We ran rev-vdW-DF2//r2SCAN+rVV10 on the reaction BCl3 → BCl2* + Cl* (dissociative adsorption) on bare Si(100), with buckled dimers (p(2×2)) (periodic cell with a 1.18 nm² cross section) (remark: not checked against measurements) and found that its energy of reaction from isolated reactants to product is -1.97 eV and its reaction energy (from the separated reactants to the product, at the best site found) is -2.20 eV.

We ran r2SCAN+rVV10 on Te(tBu)2 adsorbed on α-cristobalite SiO2(101) with 4.9 single silanols per nm² (molecular adsorption, coverage 0.61 nm⁻²) and found that its deformation energy of the surface is 0.17 eV, its adsorbate preparation energy is 0.01 eV, its adsorbate-surface interaction energy relative to the deformed fragments is -1.01 eV and its Ec^nl contribution to E_ads is -0.42 eV.

When HN(CH3)2 adsorbed on Al-terminated θ-CuAl2(001) is calculated with optB88-vdW//rev-vdW-DF2 (remark: the same calculation in rev-vdW-DF2 missed its lab check on binding energies), the free energy of adsorption with harmonic vibrational contributions at 200 °C and 10 Pa is 0.05 eV, the free energy of adsorption with harmonic vibrational contributions at 300 °C and 10 Pa is 0.30 eV and the free energy of adsorption with harmonic vibrational contributions at 400 °C and 10 Pa is 0.55 eV.

We ran r²SCAN on a Zn atom (bonded to 4 O at 1.96 to 2.08 Å) in amorphous In-Ga-Zn oxide (In:Ga:Zn = 3:1:2) (defect-free, quenched sample 3) (remark: such values missed their lab check; a learned potential made the glass) and found that its C_Q(⁶⁷Zn) is 16.3 MHz and its quadrupole asymmetry parameter η is 0.64.

When wurtzite SiC, 180° domain wall, (10-10) wall plane (zigzag-oriented inversion boundary, IDB* structure) is calculated with r²SCAN (remark: not checked against measurements), the domain wall formation energy (DWE) is 465 mJ/m², the energy barrier for domain-wall motion by one step, per unit area is 999.6 mJ/m² and the ΔP between the adjacent domains is 381.9 μC/cm2.

We ran ωB97X-D3(BJ) on the transition state of the gas-phase ligand exchange Pt(acac)2 + SiH2Cl2 → Pt(acac)Cl + SiH2ClOC(CH3)(CHC(CH3)(O)) (singlet path, step 2 of 2; acac: acetylacetonate) and found that its modulus of the imaginary frequency ω‡ is 98 cm^-1 and its Hirshfeld charge of the first reactant fragment is 0.22 e.

When gaseous Hf(NMe2)3(OMe)⁺ (doublet, cation of: tris(dimethylamido)(methoxo)hafnium) is calculated with ωB97X-D3(BJ), the q_Hirshfeld(Hf) is 0.79 e, the Hirshfeld charge of the most electron-rich dimethylamido ligand is -0.04 e, the most positive Hirshfeld partial charge on a single N(CH3)2 ligand is 0.40 e, the q_Hirshfeld(OMe) is -0.14 e, the Hirshfeld spin on Hf is -0.01 and the lowest integrated Hirshfeld spin density on a dimethylamido (NMe2) ligand is 0.02.

When the reaction CCCHCHCC* → CCCHCCC* + H* on Mo(321) is calculated with RPBE//rev-vdW-DF2, the barrier height from the adsorbed reactant to the transition state is 1.23 eV.

When a Zn atom (bonded to 4 O at 1.94 to 2.07 Å) in amorphous 5:1:6 indium-gallium-zinc oxide (undefected host, quenched structure no. 3) is calculated with HSE06 on r2SCAN geometries (remark: such values missed their lab check; a learned potential made the glass), the C_Q(⁶⁷Zn) is 15.9 MHz.

We ran r²SCAN on the Cl–F complex (Cl_O–Fᵢ) in m-zirconium oxide (charge state 0, at the O site coordinated by 3 Zr at 2.05–2.16 Å) (remark: such values missed their lab check) and found that its O 1s initial-state CLS (binding-energy scale, perfect-crystal reference) of one atom at a distance of 2.4 Å from the defect centre is 0.00 eV, its O 1s initial-state CLS (binding-energy scale, perfect-crystal reference) of one atom at a distance of 2.7 Å from the defect centre is 0.16 eV, its O 1s initial-state CLS (binding-energy scale, perfect-crystal reference) of one atom at a distance of 2.8 Å from the defect centre is 0.06 eV, its O 1s initial-state CLS (binding-energy scale, perfect-crystal reference) of one atom at a distance of 3.0 Å from the defect centre is -0.21 eV, its initial-state ΔEB(O 1s), defective minus perfect crystal, for a single atom 3.1 Å from the defect centre (lower signed value of 2 site types there) is -0.15 eV and its initial-state chemical shift of the oxygen 1s binding energy, referenced to the perfect lattice, for the atom with the higher value of 2 distinct kinds lying 3.1 Å from the centre of the defect is -0.09 eV.

We ran r2SCAN+rVV10 on vacancy-compensated Ba-doped Pca2₁ HfO₂, Ba on 3.12% of cation sites and vacancies on 1.56% of O sites (uniform switching through the tetragonal structure, (111) film, ε_biax = 0%, one quasirandom Hf₃₁BaO₆₃ cell) (remark: not checked against measurements; the tetragonal structure is distorted) and found that its polarization switching barrier is 78.5 meV per formula unit, its energy difference between the reversed and initial states at fixed dopant positions is 55.8 meV per formula unit, its spontaneous polarisation along c, taken as half the switched charge is 49.0 μC/cm2 and its projection of the spontaneous electric polarisation onto the film normal is 28.5 μC/cm2.

We ran LAK on r2SCAN geometries on a Ga atom (bonded to 5 O; to 4 O without the defect; 3.67 Å from the defect) at an O vacancy (charge 0; the missing O was bonded to 2 In and 1 Zn; nearest metals In at 1.8 Å, In at 1.9 Å, Zn at 2.0 Å, Ga at 3.0 Å and Zn at 3.4 Å) in melt-quenched amorphous InGaZnO₄ (quench rate 3 K/ps) (remark: such values missed their lab check; a learned potential made the glass) and found that its ⁷¹Ga quadrupole coupling constant (C_Q) is -15.3 MHz.

When the Al–C complex (Al_Hf–C_O) in hafnium zirconate (No. 7) (ordered alloy, lowest-energy configuration for each charge state) is calculated with r²SCAN (remark: not checked against measurements), the algebraically smallest eigenvalue of Pij, the elastic dipole tensor, in the +3 charge state with EF at the valence-band edge (positive if the crystal expands) is 1.7 eV, the second-largest principal value of the elastic dipole tensor Pij at q = +3 with the Fermi level at the valence band edge (positive sign for expansion) is 6.8 eV and the largest principal value of the elastic dipole tensor in charge state +3 with the Fermi level at the VBM (positive for lattice expansion) is 10.3 eV.

When an O atom (bonded to 1 In and 3 Zn; 3.47 Å from the defect) at an O vacancy (charge 0; the missing O was bonded to 2 In and 2 Zn; nearest metals Zn at 1.6 Å, In at 2.0 Å, Zn at 2.2 Å, In at 2.6 Å and Zn at 2.7 Å) in a-In-Zn-O (cation ratio In:Zn = 1:3) is calculated with r²SCAN (remark: such values missed their lab check; a learned potential made the glass; it may ionize in a larger cell), the ¹⁷O quadrupolar coupling constant C_Q is -1.61 MHz and the quadrupole asymmetry parameter η is 0.33.

We ran r2SCAN ΔSCF on r2SCAN+rVV10 geometries on a C atom (bonded to H and 2 C; one of 2 alike) of intact adsorbed MgCp2 on bare Ru(0001) surface (surface concentration Γ = 0.99 nm⁻²) (remark: its lab check passed, but had no case like this; partly dissociated, with a bond stretched by over 18%) and found that its C 1s XPS peak position on a Fermi-referenced binding-energy scale calibrated with one measured line is 284.35 eV.

We ran r2SCAN-D4//ωB97X-D3(BJ) on the gas-phase dissociation AlCl(OMe) → Al(OMe) + Cl (remark: not checked against measurements) and found that its bond cleavage energy at 0 K is 3.27 eV.

We ran r2SCAN+rVV10 on the reaction MoOF4 → MoF4* + O* on pristine W(110) (lateral cell area: 1.13 nm²) (remark: not checked against measurements; a structure isn't fully relaxed) and found that its ΔEr for forming the adsorbed products from the non-interacting reactants is -5.11 eV.

When a Si dangling bond with three C back bonds near the interface of SiO₂ on 4H-SiC{0001} polar faces (0.8 Å into the 4H-SiC from interface 1, the Si face, (0001), of 4H-SiC against SiO2, total charge -1, reaction: Si-H + H in a bond of the channel → bare Si + H2) is calculated with HISS (remark: one path at one site in one model; the bonds that change differ from those named; an end point may not be fully relaxed; the reactants have a lower arrangement; the same calculation in HSE06 missed its lab check), the energy of the initial state relative to the neutral dangling bond alone, H2 in the gas and an electron at the conduction edge of 4H-SiC is 0.59 eV.

When the reaction GeCl2(g) → GeCl2* (addition to dangling bonds; the Ge atom bridges the two sites) at two bonded surface atoms (bare Ge and bare Ge) on otherwise H-covered Si(110) (1.25 nm² cell) is calculated with HSE06-D3(BJ)//r2SCAN+rVV10 (remark: r2SCAN+rVV10 missed its lab check on barriers; a barrierless path may exist), the surface reaction barrier from the adsorbed reactant, E_act is 0.19 eV, the transition-state energy relative to the separated reactants is -0.80 eV and the reverse barrier is 0.35 eV.

When splitting of chemisorbed SiHCl₃ into adsorbed SiHCl₂ and a chlorine adatom on Si-terminated CoSi₂(111) is calculated with RPBE//rev-vdW-DF2 (remark: the reactant is unbound in this method, so this means little), the barrier height from the adsorbed reactant to the transition state is 1.32 eV.

We ran r2SCAN + spin-orbit coupling on In3 Lu5 (No. 193) (DFT-r2SCAN optimised crystal structure) (remark: a lower, magnetic state may exist) and found that its Fermi velocity averaged over the Fermi surface is 2.09 ×10⁵ m/s.

We ran r2SCAN+rVV10//rev-vdW-DF2 on the loss of one Cl atom from adsorbed AlClF to the Al/Ni-terminated NiAl(110) surface, leaving AlF* and Cl* (remark: the same calculation in rev-vdW-DF2 missed its lab check; the saddle has no imaginary mode on a rigid slab) and found that its barrier height from the adsorbed reactant to the transition state is 0.61 eV.

We ran B2GP-PLYP-D3(BJ)//ωB97X-D3(BJ) on the gas-phase dissociative electron attachment e⁻ + SeMeBr → SeBr⁻ + CH3 (remark: not checked against measurements) and found that its thermochemical threshold at 0 K is 0.10 eV.

We ran B3LYP-D4/C-PCM on the intermediate in the aqueous cleavage of the Si-O bond of Si(OH)3-OB(OH)2 (a cluster model of borosilicate glass) by H3PO4 (3 further explicit waters, etchant at 1 mol/L, associative path; at this point: adduct) and found that its d(Si–O) for the bond to the leaving group is 1.723 Å.